First-principles data

Crystal  Space group  Functional  net magnetic moment μ [μB/atom]
Na2BiNbO6  R3  DFT-r2SCAN  0.00
Fe2TiGa  Fm-3m  DFT-r2SCAN  0.92